Simulation summary

When cyclo[CH2CH2CHCHCH2CHCHCH]_ads → cyclo[CH2CHCHCH2CHCHCHCH]_ads + H_ads at the rhodium (100) surface is calculated with rev-vdW-DF2, the C-H separation at the saddle point for the dissociating bond is 1.33 angstrom, the magnitude of the imaginary frequency at the transition state in the rigid-slab approximation is 158 1/cm, the transition-state net Bader charge of the adsorbate is -0.17 e and the ΔE_ZPE‡ for the forward reaction is -0.11 eV.